We ran r2SCAN meta-GGA on an O atom (neighbours Ga at 1.81 Å (which has 4 O), In at 2.17 Å (5 O), In at 2.21 Å (6 O); 3.6 Å from the defect) at an O vacancy holding one H (charge 0; as H on metal; the missing O was bonded to 2 In, 1 Ga and 1 Zn; nearest metals In at 1.9 Å, In at 2.1 Å, Zn at 2.2 Å, Ga at 3.3 Å and Ga at 3.4 Å) in amorphous-phase InGaZnO₄ (remark: a learned potential made the glass; it may ionize in a larger cell; this form is never the stable one in HSE06) and found that its net s spin on the atom (in its PAW sphere) is 0.007 electrons and its net p spin on the atom (in its PAW sphere) is 0.055 electrons.

We ran LAK on r2SCAN geometries on an In atom (neighbours O at 2.03, 2.12, 2.24 and 2.25 Å; nearest metal Ga at 3.11 Å; 1.9 Å from the defect) at an O vacancy (charge +1; the missing O was bonded to 1 In and 1 Ga; nearest metals Ga at 1.9 Å, In at 1.9 Å, Ga at 2.7 Å, Zn at 3.0 Å and Ga at 3.6 Å) in non-crystalline In–Ga–Zn oxide with [In]:[Ga]:[Zn] = 1:4:1 (remark: a learned potential made the glass; this form is never the stable one in HSE06) and found that its net s spin on the atom (in its PAW sphere) is 0.058 electrons, its net p spin on the atom (in its PAW sphere) is 0.059 electrons and its net d spin on the atom (in its PAW sphere) is 0.008 electrons.

When an O atom (neighbours Ga at 1.81 Å (which has 3 O), In at 2.10 Å (6 O), In at 2.25 Å (6 O); 2.85 Å from the defect) at an O vacancy (charge +1; the missing O was bonded to 1 Ga and 3 Zn; nearest metals Ga at 1.8 Å, Zn at 2.1 Å, Zn at 2.2 Å, Zn at 2.2 Å and In at 2.9 Å) in non-crystalline In–Ga–Zn oxide with [In]:[Ga]:[Zn] = 1:1:2 is calculated with LAK on r2SCAN geometries (remark: a learned potential made the glass; it may ionize in a larger cell; this form is never the stable one in HSE06), the net s spin on the atom (in its PAW sphere) is 0.005 electrons and the net p spin on the atom (in its PAW sphere) is 0.058 electrons.

We ran HSE06 on r2SCAN geometries on a Zn atom (neighbours O at 1.90, 1.97, 2.05 and 2.06 Å; H at 1.78 Å; nearest metal Zn at 2.96 Å; 1.78 Å from the defect) at interstitial H (charge 0; as H on metal; nearest metals Zn at 1.8 Å, Zn at 1.8 Å, Ga at 3.1 Å, In at 3.1 Å and Zn at 3.2 Å) in non-crystalline In–Ga–Zn oxide with [In]:[Ga]:[Zn] = 1:1:4 (remark: a learned potential made the glass; the structure isn't a minimum in HSE06; this form is never the stable one in HSE06) and found that its net s spin on the atom (in its PAW sphere) is -0.013 electrons, its net p spin on the atom (in its PAW sphere) is 0.003 electrons and its net d spin on the atom (in its PAW sphere) is 0.066 electrons.

We ran LAK on r2SCAN geometries on an O atom (neighbours Zn at 1.98 Å (which has 4 O), Zn at 1.99 Å (4 O), Zn at 2.03 Å (5 O), In at 2.08 Å (4 O); 1.53 Å from the defect) at an O vacancy (charge +1; the missing O was bonded to 1 In, 1 Ga and 2 Zn; nearest metals Ga at 1.8 Å, In at 2.0 Å, Zn at 2.1 Å, Zn at 2.1 Å and Zn at 3.5 Å) in amorphous In-Ga-Zn oxide (In:Ga:Zn = 1:3:6) (remark: a learned potential made the glass; this form is never the stable one in HSE06) and found that its net s spin on the atom (in its PAW sphere) is 0.008 electrons and its net p spin on the atom (in its PAW sphere) is 0.056 electrons.

When a Ga atom (neighbours O at 1.84, 1.84 and 1.94 Å; nearest metal Ga at 3.01 Å; 1.75 Å from the defect) with the most spin in its sphere at an O vacancy (charge +1; the missing O was bonded to 3 Ga; nearest metals Ga at 1.8 Å, Ga at 1.9 Å, Ga at 2.9 Å, Zn at 3.7 Å and Ga at 3.7 Å) in amorphous Ga-Zn-O with Ga:Zn = 5:1 is calculated with r2SCAN meta-GGA (remark: a learned potential made the glass; this form is never the stable one in HSE06), the net s spin on the atom (in its PAW sphere) is 0.158 electrons, the net p spin on the atom (in its PAW sphere) is 0.126 electrons and the net d spin on the atom (in its PAW sphere) is -0.002 electrons.

When a Ga atom (neighbours O at 1.82, 1.84, 1.86 and 1.90 Å; nearest metal Zn at 2.82 Å; 3.23 Å from the defect) at an O vacancy (charge +1; the missing O was bonded to 2 Ga and 1 Zn; nearest metals Zn at 1.6 Å, Ga at 1.7 Å, Ga at 2.7 Å, Ga at 3.2 Å and Ga at 3.5 Å) in amorphous Ga-Zn oxide (Ga:Zn = 2:1) is calculated with r2SCAN meta-GGA (remark: a learned potential made the glass; this form is never the stable one in HSE06), the net s spin on the atom (in its PAW sphere) is -0.002 electrons, the net p spin on the atom (in its PAW sphere) is -0.002 electrons and the net d spin on the atom (in its PAW sphere) is 0.000 electrons.

We ran LAK on r2SCAN geometries on an In atom (neighbours O at 2.11, 2.12, 2.14, 2.21, 2.31 and 2.40 Å; nearest metal Ga at 2.94 Å; 2.97 Å from the defect) at interstitial H (charge 0; as H on metal; nearest metals Zn at 1.9 Å, Zn at 1.9 Å, In at 2.8 Å, In at 3.0 Å and Ga at 3.2 Å) in non-crystalline In–Ga–Zn oxide with [In]:[Ga]:[Zn] = 2:3:1 (remark: a learned potential made the glass; this form is never the stable one in HSE06) and found that its net s spin on the atom (in its PAW sphere) is -0.001 electrons, its net p spin on the atom (in its PAW sphere) is -0.002 electrons and its net d spin on the atom (in its PAW sphere) is 0.000 electrons.

We ran r2SCAN meta-GGA on a Zn atom (neighbours O at 1.86, 1.88 and 1.92 Å; nearest metal Ga at 2.72 Å; 2.29 Å from the defect) at an O vacancy (charge +1; the missing O was bonded to 1 Ga and 3 Zn; nearest metals Ga at 1.8 Å, Zn at 2.3 Å, Zn at 2.3 Å, Zn at 2.4 Å and Zn at 3.5 Å) in amorphous Ga-Zn oxide (Ga:Zn = 1:5) (remark: a learned potential made the glass; this form is never the stable one in HSE06) and found that its net s spin on the atom (in its PAW sphere) is -0.001 electrons, its net p spin on the atom (in its PAW sphere) is 0.006 electrons and its net d spin on the atom (in its PAW sphere) is 0.011 electrons.

When an In atom (neighbours O at 2.07, 2.13, 2.14, 2.16 and 2.31 Å; nearest metal Zn at 3.04 Å; 4.37 Å from the defect) at an O vacancy (charge +1; the missing O was bonded to 3 Zn; nearest metals Zn at 1.7 Å, Zn at 1.8 Å, Zn at 2.1 Å, Zn at 2.9 Å and Zn at 3.2 Å) in amorphous In-Zn-O with In:Zn = 1:2 is calculated with HSE06 on r2SCAN geometries (remark: a learned potential made the glass; it may ionize in a larger cell; this form is never the stable one in HSE06), the net s spin on the atom (in its PAW sphere) is 0.003 electrons, the net p spin on the atom (in its PAW sphere) is 0.001 electrons and the net d spin on the atom (in its PAW sphere) is 0.000 electrons.

We ran LAK on r2SCAN geometries on an H atom (neighbours Zn at 1.99 Å (which has 4 O), In at 2.21 Å (4 O); nearest O at 2.35 and 2.38 Å) with the most spin in its sphere at interstitial H (charge 0; as H on metal; nearest metals Zn at 2.0 Å, In at 2.2 Å, Zn at 2.6 Å, In at 2.8 Å and In at 3.1 Å) in amorphous In-Ga-Zn oxide (In:Ga:Zn = 4:1:1) (remark: a learned potential made the glass; the structure isn't a minimum in HSE06; this form is never the stable one in HSE06) and found that its net s spin on the atom (in its PAW sphere) is 0.276 electrons.

When an H atom (neighbours In at 1.87 Å (which has 4 O), In at 2.11 Å (5 O), In at 2.19 Å (5 O); nearest O at 2.54 and 2.57 Å) at an O vacancy holding two H (charge +1; as two H on metals; the missing O was bonded to 3 In; nearest metals In at 2.1 Å, In at 2.1 Å, In at 2.2 Å, Zn at 3.3 Å and Zn at 3.4 Å) in amorphous In-Zn-O with In:Zn = 5:1 is calculated with HSE06 on r2SCAN geometries (remark: a learned potential made the glass; the structure isn't a minimum in HSE06; this form is never the stable one in HSE06), the net s spin on the atom (in its PAW sphere) is 0.002 electrons.